TlZnSb [Pnma] was studied in r²SCAN+rVV10 shifted to the HSE06 gap, where its refractive index n along [100] at λ = 589 nm equals 6.03, its b-axis refractive index at 589 nm equals 5.58 and its refractive index nc at 589 nm equals 6.37.
Within r²SCAN+rVV10 shifted to the HSE06 gap, CaYbBr4 [Cmmm] is found to have a refractive index n along [100] at λ = 589 nm of 1.77, a b-axis refractive index at 589 nm of 1.78 and a refractive index nc at 589 nm of 1.81.
Within r²SCAN shifted to the HSE06 gap, RhGeSe [P2₁] is found to have a n(589 nm) at 29° from c of 4.48, a b-axis refractive index at 589 nm of 4.73 and a n(589 nm) at 54° from the a axis of 5.26.
Within r²SCAN+rVV10 shifted to the HSE06 gap, aubertite (CuAl(SO₄)₂Cl·14H₂O) is found to have a n(589 nm) at 29° from c of 1.44, a n(589 nm) at 40° from the a axis of 1.46 and an index of refraction at 589 nm along a principal axis tilted 43° from b of 1.47.
Cs3RbCu2P2 [Pm] was studied in r²SCAN+rVV10 shifted to the HSE06 gap, where its n(589 nm) at 27° from the a axis equals 2.55, its n(589 nm) at 48° from c equals 2.95 and its b-axis refractive index at 589 nm equals 3.32.
Within r²SCAN+rVV10 shifted to the HSE06 gap, Nd2TeS2 [P-3m1] is found to have an index of refraction at 589 nm for light polarized perpendicular to the c-axis of 2.87 and a refractive index nc at 589 nm of 2.80.
Within r²SCAN+rVV10 shifted to the HSE06 gap, CuTlKBr₄ [P2₁/m] is found to have a n(589 nm) at 8° from c of 2.03, a n(589 nm) nearly ⊥ bc of 2.30 and an index of refraction at 589 nm along a principal axis tilted 4° from b of 4.87.
Within r²SCAN+U shifted to the HSE06 gap, Mn₂O₅P [Pnma] is found to have a refractive index n along [100] at λ = 589 nm of 2.15, a b-axis refractive index at 589 nm of 2.24 and a refractive index nc at 589 nm of 2.11.
Within r²SCAN+rVV10 shifted to the HSE06 gap, PuBa₄Cl₁₀ [I4/m] is found to have an index of refraction at 589 nm for light polarized perpendicular to the c-axis of 1.93 and a refractive index nc at 589 nm of 1.94.
ScTm₂Na₃O₆ [C2/m] was studied in r²SCAN shifted to the HSE06 gap, where its refractive index n for 589 nm light polarised normal to (001) equals 1.77, its refractive index n along [100] at λ = 589 nm equals 1.87 and its b-axis refractive index at 589 nm equals 1.87.
Within r²SCAN+rVV10 shifted to the HSE06 gap, InKSbH [R3m] is found to have an index of refraction at 589 nm for light polarized perpendicular to the c-axis of 3.35 and a refractive index nc at 589 nm of 2.63.
Within r²SCAN+rVV10 shifted to the HSE06 gap, K3Ca2US6 [C2/m] is found to have a refractive index n for 589 nm light polarised normal to (001) of 2.08, a b-axis refractive index at 589 nm of 2.17 and a refractive index n along [100] at λ = 589 nm of 2.17.